Simulation summary

1. C₉H₁₃NO₂S (P2₁, No. 4): r2SCAN+rVV10 distance to the next valence band 0.03 eV
2. H₂I₄NdTb (P6̄m2, No. 187): r2SCAN+rVV10 distance to the next valence band 0.25 eV
3. O₂Sr (I4/mmm, No. 139): DFT (r2SCAN) distance to the next valence band 0.00 eV
4. K₂O₆PuRb₂ (C2/m, No. 12): DFT (r2SCAN) distance to the next valence band 0.00 eV
5. AgCl₆LiPt (P3̄1c, No. 163): DFT (r2SCAN) distance to the next valence band 0.00 eV
6. F₂HgRb (Pm, No. 6): DFT (r2SCAN) distance to the next valence band 1.39 eV
7. Ba2CaMoO6 (C2/m): DFT (r2SCAN) distance to the next valence band 0.00 eV
8. C₃₂H₂₆N₂O₂S₄ (P1̄, No. 2): r2SCAN+rVV10 distance to the next valence band 0.75 eV
9. AgScTe₂ (P4̄2₁m, No. 113): r2SCAN+rVV10 distance to the next valence band 0.16 eV
10. Ba₄BrSbSe₂ (I4/mmm, No. 139): r2SCAN+rVV10 distance to the next valence band 0.00 eV
11. Cl₅LiNa₄ (C2/m, No. 12): DFT (r2SCAN) distance to the next valence band 0.00 eV
12. F₆PbTl₂Zn (R3̄, No. 148): DFT (r2SCAN) distance to the next valence band 0.67 eV